We ran GGA-PBEsol on ordered Ta₀.₅Nb₀.₅N (Imm2, #44) and found that its electronic density of states near the Fermi level (within about 0.2 eV) is 0.081 states/eV per atom. When Hf₃P₂S₃ (P6̄2m, #189) (+1.2% uniaxial strain parallel to [112̄0]) is calculated with GGA-PBEsol, the electronic density of states near the Fermi level (within about 0.2 eV) is 0.147 states/eV per atom, the strain-induced change in total energy is 1.626 meV atom⁻¹ and the σ (uniaxial, tension positive) is 2.359 GPa. When D022 titanium trialuminide is calculated with r²SCAN, the electronic density of states near the Fermi level (within about 0.2 eV) is 0.409 states/eV per atom and the mean magnitude of the group velocity on the Fermi surface is 4.963 10⁵ m/s. We ran PW91 on beta′-AgZn (shear strain of +0.75% between the [001] and [110] directions) and found that its electronic density of states near the Fermi level (within about 0.2 eV) is 0.244 states/eV per atom and its mean magnitude of the group velocity on the Fermi surface is 14.15 10⁵ m/s. We ran PBE+rVV10L on ruthenium diselenide (P6₃/mmc, #194) and found that its electronic density of states near the Fermi level (within about 0.2 eV) is 1.009 states/eV per atom and its total energy with respect to the pyrite-type structure is 323.1 meV atom⁻¹. When Li₂H₂PCl (Amm2, #38) is calculated with PBE+D3(BJ), the electronic density of states near the Fermi level (within about 0.2 eV) is 0.093 states/eV per atom. We ran LDA (VWN) on δ′-LiAl3 (Pm-3m) and found that its electronic density of states near the Fermi level (within about 0.2 eV) is 0.327 states/eV per atom and its mean magnitude of the group velocity on the Fermi surface is 11.57 10⁵ m/s. We ran GGA-PBEsol on Ni4CuAl5 (P4/m) (remark: doubtful: the average over energy may be far from the value at the Fermi level itself, and can even change the other way) and found that its electronic density of states near the Fermi level (within about 0.2 eV) is 0.347 states/eV per atom. We ran r²SCAN on Y2PTe2S (P-3m1) (at 2 GPa) and found that its electronic density of states near the Fermi level (within about 0.2 eV) is 0.913 states/eV per atom. When Fe₆PtCo (P4/mmm, #123) is calculated with LDA, the electronic density of states near the Fermi level (within about 0.2 eV) is 0.869 states/eV per atom, the DOS spin polarization near EF is -24.48 % and the largest local spin magnetic moment μ_spin is 2.588 Bohr magnetons. We ran r²SCAN on cubic Laves phase NaPt₂ (remark: doubtful) and found that its electronic density of states near the Fermi level (within about 0.2 eV) is 0.366 states/eV per atom. We ran r²SCAN on La₂MnFeO₆ (Fm3̄m, #225) and found that its electronic density of states near the Fermi level (within about 0.2 eV) is 0.266 states/eV per atom, its DOS spin polarization near EF is -83.34 % and its largest local spin magnetic moment μ_spin is 3.621 Bohr magnetons. We ran AM05 on ThAu₂ (P6/mmm, #191) (at p = 3 GPa) and found that its electronic density of states near the Fermi level (within about 0.2 eV) is 0.585 states/eV per atom and its mean magnitude of the group velocity on the Fermi surface is 5.091 10⁵ m/s. We ran GGA-PBEsol on HfMoN2 (Imm2) and found that its electronic density of states near the Fermi level (within about 0.2 eV) is 0.369 states/eV per atom. We ran GGA-PBE on PdHg₂Zn (Pmm2, #25) (+1.5% (001) biaxial strain) and found that its electronic density of states near the Fermi level (within about 0.2 eV) is 0.343 states/eV per atom. When Ge2Ti2Te5 (P-3m1) is calculated with LDA, the electronic density of states near the Fermi level (within about 0.2 eV) is 0.738 states/eV per atom. We ran GGA-PBE on HfZr₂TiSi₄ (Pmm2, #25) (at p = 4 GPa) and found that its electronic density of states near the Fermi level (within about 0.2 eV) is 0.396 states/eV per atom. We ran PBE+D3(BJ) on SnSSe (P63mc) (on the lattice of ReSSe) and found that its electronic density of states near the Fermi level (within about 0.2 eV) is 0.652 states/eV per atom. When CaF2-type cobalt disilicide (-1% uniaxial strain parallel to [111]) is calculated with GGA-PBE, the electronic density of states near the Fermi level (within about 0.2 eV) is 0.348 states/eV per atom, the mean magnitude of the group velocity on the Fermi surface is 7.368 10⁵ m/s, the strain-induced change in total energy is 1.052 meV atom⁻¹ and the σ (uniaxial, tension positive) is -2.558 GPa. When eta-Cu₂In (at p = 7.5 GPa) is calculated with r²SCAN, the electronic density of states near the Fermi level (within about 0.2 eV) is 0.177 states/eV per atom. When La2AgCuSi2 (P-6m2) (+1.6% uniaxial strain along [0001]) is calculated with GGA-PBEsol, the electronic density of states near the Fermi level (within about 0.2 eV) is 0.691 states/eV per atom, the strain-induced change in total energy is 1.450 meV atom⁻¹ and the σ (uniaxial, tension positive) is 1.307 GPa. When ReSTe (R3m) is calculated with LDA+SOC, the electronic density of states near the Fermi level (within about 0.2 eV) is 0.802 states/eV per atom and the mean magnitude of the group velocity on the Fermi surface is 2.688 10⁵ m/s. When Pb₂CoZnS₄ (P4/mmm, #123) is calculated with WC, the electronic density of states near the Fermi level (within about 0.2 eV) is 0.578 states/eV per atom, the DOS spin polarization near EF is -76.89 % and the largest local spin magnetic moment μ_spin is 1.491 Bohr magnetons. When tungsten mononitride (P6₃mc, #186) (under biaxial strain of +4.5% in the (0001) plane, other dimensions fixed) is calculated with optB88-vdW, the electronic density of states near the Fermi level (within about 0.2 eV) is 0.778 states/eV per atom and the mean magnitude of the group velocity on the Fermi surface is 3.426 10⁵ m/s.